DFT results

compound; space group; case; functional; remark; result
one HCl molecule on free-standing monolayer h-BN, 13-atom hole (three rings about one B), 9 rim atoms each with one H; -; -; rev-vdW-DF2 on r2SCAN+rVV10 geometries; "r2SCAN+rVV10 missed its lab check on the few such cases measured; partly strain, at r2SCAN+rVV10's lattice constant"; through-plane migration barrier (physisorbed state → TS) 0.078 eV
reaction HfCp2(NH)* → HfCp2* + NH* on Hf/N-terminated HfN(100); -; -; RPBE//rev-vdW-DF2; "an adsorbate's ring lies on the surface, and has nearly left its metal; the barrier may be far too high, as the path may not begin at the reactant's lowest pose"; activation barrier relative to the adsorbed reactant 1.95 eV
monoclinic hafnium oxide; -; substitutional tellurium impurity at the oxygen site, charge +1, spin 1/2, on the O site with 3 Hf at a mean 2.08 Å, about C1 symmetry, nucleus: Hf with 6 O at 2.02 to 2.26 Å and 1 Te at 2.93 Å, 2.93 Å from the atom with the most spin; r2SCAN on HSE06 geometries; "this charge is never the stable one; the isotropic part lacks core polarization"; "A_iso(¹⁷⁷Hf) 11.9 MHz; dipolar ¹⁷⁷Hf hyperfine coupling constant T (A∥ = a_iso + 2T) 1.68 MHz"
N₂O(ads) → NO(ads) + N(ads) on MeCp-covered Rh(111) (1.9 MeCp/nm²); -; supercell area of 1.57 nm²; rev-vdW-DF2; this method missed its lab check on clean surfaces' barriers; "activation barrier relative to the adsorbed reactant 0.33 eV; activation barrier for the back reaction starting from separately adsorbed products 2.10 eV; energy of the activated complex relative to the reactant in the gas phase -0.50 eV"
transition-state structure for H diffusing into Al₃Ti(110) (Al termination); -; 10.0 atoms of H per nm² adsorbed (7 per cell), weakest-bound atom between its most favourable site at most 2.15 Å below the surface and its most favourable site 2.15–5 Å below, the others remaining on the surface; rev-vdW-DF2; -; "maximum displacement d_max of any host atom in response to all H in the supercell 0.33 Å; substrate deformation energy per supercell caused by all its H atoms 0.74 eV"
Cl solute atom at the [1-10]-axis Σ11 symmetric tilt CSL boundary on the (113) plane of fcc Au; -; areal solute density 1/0.71 nm⁻²; DFT-r2SCAN; not checked against measurements; free surface segregation energy E_seg (bulk Au substitutional reference, most stable site on either fracture surface, exothermic negative) -2.58 eV
initially bare Cu(111), then modified (added S: 1.5 per nm²); -; recoil ejection of CuS from the surface, kick along the outward normal to the group CuS as a whole with ligands that it shared with its neighbours, which has 9 Cu-Cu and 2 S-Cu bonds to the surface and whose Cu lies 1.60 Å below the highest atom, 0.66 nm² cell at 0 K, one trajectory after a recoil of 9.019 eV; r2SCAN molecular dynamics; -; "CuS center-of-mass kinetic energy along the surface normal at 13.61 fs 7.99 eV; CuS center-of-mass kinetic energy along the surface normal at 26.54 fs 6.61 eV; CuS center-of-mass kinetic energy along the surface normal at 39.99 fs 5.34 eV; CuS center-of-mass kinetic energy along the surface normal at 57.45 fs 4.02 eV; CuS center-of-mass kinetic energy along the surface normal at 74.33 fs 3.14 eV; CuS center-of-mass kinetic energy along the surface normal at 95.02 fs 2.46 eV"
wet-etch step in which liquid water breaks the Si-H bond of the silicon model cluster SiH(SiH₃)(OH)-H; -; 3 additional explicit water molecules, pure water, associative mechanism; PBE0-D3(BJ)/SMD//B3LYP-D4; this method missed its lab check; "Gibbs free energy of the reactant complex relative to the separated reactants at 25 °C 10.7 kJ/mol; G_rel of the intermediate (adduct, 25 °C, separated reactants as reference) 85.2 kJ/mol; Gibbs free energy of TS2 (Si–H bond cleavage with H transfer) relative to the separated reactants at 25 °C 90.9 kJ/mol; relative free energy of the product complex (PC) at 25 °C, with the sum of the isolated reactants set to zero -65.9 kJ/mol"
glassy GeSe₂; -; reaction Se-Se + H2 → Se-H + H-Se of one molecule with one Se-Se bond, at one 2.35 Å bond picked as typical, with the attacked Se bonded to 1 Se and 1 Ge, and the leaving Se to 1 Se and 1 Ge at an angle of 94° to the bond, at the transition state; r2SCAN+rVV10; "a learned potential made the glass; other bonds change too"; "net charge on the attacked Se by Bader partitioning -0.51 e; AIM charge on the departing selenium atom -0.14 e; Bader charge q of the attacking H from the incoming molecule 0.07 e; Bader charge on the transferred H atom -0.09 e"
(001)-oriented polar orthorhombic Hf₀.₅Zr₀.₅O₂ (space group Pca2_1) between short-circuited oxygen-terminated IrO₂(100) electrodes; -; 8 cation planes thick, ordered alloy, rutile IrO2 strained to fit the film, abrupt single-domain model, polarization counted from cubic fluorite, with 1/2 N added for each outermost cation at its top interface; PBEsol on r2SCAN+rVV10 geometries; "not checked against measurements; an electrode reconstructed"; "difference in average electron barrier height of the two interfaces (polarization up minus down) 0.80 eV; excess energy of the P↑ state over the P↓ state -0.23 J/m^2"
MgO (magnesium oxide); Fm-3m; defect pair of a substitutional boron impurity at the magnesium site and a substitutional titanium impurity at the magnesium site, charge +1, spin 1, about C1 symmetry, nucleus: O with 5 Mg at 2.08 to 2.12 Å and 1 Ti at 2.18 Å, 2.18 Å from the atom with the most spin; PBEsol on HSE06 geometries; -; "¹⁷O isotropic hyperfine coupling constant -2.55 MHz; anisotropic ¹⁷O hyperfine coupling constant b (A∥ = a + 2b) -2.60 MHz; e²qQ/h for ¹⁷O 0.66 MHz; integrated spin magnetization in the atom's Voronoi volume 0.043 electrons"
dissociation step *CH₃NCH → *CH₃N + *CH on the (0001) facet of Ti₅Si₃ terminated by both Si and Ti; -; -; rev-vdW-DF2; "not checked against measurements; the program warned about an electronic state"; reaction energy with each species adsorbed separately -1.08 eV
Si vacancy with added H near the interface of SiO2 on 4H-SiC(11-20); -; 2.3 Å deep in the 4H-SiC, measured from interface 1; DFT-HSE06; "one site in one model; the passivant doesn't stay bonded at the defect; the defect moves or rebonds away from this site; its rebonding leaves an atom further out short of a bond; its depth differs with its charge"; "net spin magnetic moment in charge state +2 1 Bohr magnetons; H–O bond length, the shortest bond of the H atom, in charge state +2 0.961 Å; net atomic charge on the H atom from IAO population analysis, charge state +2 0.42 e; Hirshfeld spin population of the most spin-polarized atom, C, charge state +2 0.61 Bohr magnetons"
interstitial hydrogen in amorphous tin zinc oxide (Sn:Zn = 1:1); -; -; DD-PBE0; "a learned potential made the glass; not checked against measurements"; σ of the lowest one-hop proton barrier to another O over sites, charge +1 0.24 eV
gas-phase ion-pair formation e⁻ + Mg(EtCp)F → Mg(EtCp)⁺ + F⁻ + e⁻; -; -; PBE0-D3(BJ)//ωB97X-D3(BJ); not checked against measurements; thermochemical threshold Eth(0 K) 9.09 eV
gaseous W(C2Me2)(CO)5⁺; -; doublet, cation of: (2-butyne)pentacarbonyltungsten; ωB97X-D3(BJ); -; zero point energy (ZPE) 3.482 eV
tetragonal (P42/nmc) HfO2 with Gd on 12.5% of the cation sites and compensating vacancies on 3.12% of the O sites; -; clamped to the polar phase's (111) plane at 0% biaxial strain, in its own lowest orientation, one quasi-random Hf28Gd4O62 cell; r2SCAN+rVV10; "not checked against measurements; the tetragonal cell is distorted, and is tetragonal only on average"; "shortest pseudocubic lattice parameter 5.121 Å; intermediate pseudo-cubic cell parameter 5.129 Å; longest pseudocubic axis 5.133 Å"
•As≡Ga3 dangling bond with an added F, near the interface of HfO₂ on GaAs(110); -; interface 1 (upper (110) face of GaAs under HfO₂), 0.9 Å into GaAs; DFT-r2SCAN; "one site in one model; shallow levels aren't counted; a lower structure may be missing; the passivant doesn't stay bonded at the defect; the defect moves or rebonds away from this site"; sole stable charge state within the GaAs band gap -2 e
gas-phase reaction Hf(N(CH₃)₂)4 + CH₃ → Hf(CH₃NCH₂)(N(CH₃)₂)3 + CH₄; -; -; ωB97X-D3(BJ); -; "length of the reacting C–H bond in the first reactant 1.10 Å; BO_Mayer(C–H) of the reacting bond in reactant 1 0.95; Hirshfeld charge q_Hf in reactant 1 0.70 e; q_Hirshfeld(C) at the reaction site in the first reactant -0.07 e"
β-silicon carbide; -; substitutional tantalum impurity at the carbon site, net charge +1, off-centre Ta in the optimised geometry; r2SCAN + T-matrix; "not checked against measurements; the defect's scattering is probably a little low; a charged defect's resonance can depend on the cell's size"; lowest-lying phonon scattering resonance frequency, phase-shift derived, sharp or broad 3.6 THz
shorted metal-ferroelectric-metal structure of Pca2_1 Hf₀.₅Zr₀.₅O₂(001) with W(110) as top and bottom electrodes; -; 8 cation planes thick, ordered alloy, bcc W strained to the oxide's in-plane lattice, abrupt single-domain model, P relative to fluorite (cubic), polarization up, one extra O atom between cation planes 2 and 3 from the bottom, 79 Å² per O, neutral, plane index counted from the interface the polarization points away from; r2SCAN+rVV10; "not checked against measurements; the added atom left the layer that it was put in"; "cation–anion polar displacement along the film normal in cation plane 2 0.29 Å; cation–anion polar displacement along the film normal in cation plane 3 0.25 Å; cation–anion polar displacement along the film normal in cation plane 4 0.27 Å; cation–anion polar displacement along the film normal in cation plane 5 0.27 Å; cation–anion polar displacement along the film normal in cation plane 6 0.27 Å; cation–anion polar displacement along the film normal in cation plane 7 0.28 Å"
amorphous oxide of In and Zn in the atomic ratio 1:1; -; "O atom (bonded to 3 In; 2.84 Å from the defect) at an O vacancy holding two H (charge 0; as two H on metals; the missing O was bonded to 3 In and 1 Zn; nearest metals Zn at 1.9 Å, In at 2.1 Å, In at 2.2 Å, In at 2.8 Å and In at 3.0 Å)"; DFT-r2SCAN; "such values missed their lab check; a learned potential made the glass"; "¹⁷O quadrupole coupling C_Q (eQV_zz/h) 3.64 MHz; asymmetry ηQ of the quadrupole coupling tensor 0.58"
Li/Si co-doped rocksalt GaN with 2.08% Li and 4.17% Si on the cation sites; -; stress-free, Ga₄₅Si₂LiN₄₈ SQS supercell, one configuration; r2SCAN+rVV10; -; "effective coordination number of nitrogen 5.9; average bond length of N 2.092 Å"
restructured, hydroxylated tetragonal-phase SrTiO₃(001) slab, SrO-terminated, with OH bridging pairs of Sr and lattice OH, 6.6 OH per square nanometre swapped for Br; -; 1.21 nm² supercell; RPBE//r2SCAN+rVV10; a rebuilt layer, which a real surface needn't reach; E_vac(modified) − E_vac(unmodified), each relative to the potential deep in the slab 2.79 eV